At the r²SCAN level, tantalum niobium vanadium oxide (TaNb$_{2}$VO$_{10}$) in Pm, no. 6 shows an electron effective mass of 2.39 m_e.
According to r²SCAN0, GaP in P63mc (on the lattice of InP) has a theoretical band gap of 1.43 eV. In the lab, unstrained GaP (cubic, F-43m) shows a band gap of 2.26 eV (300 K).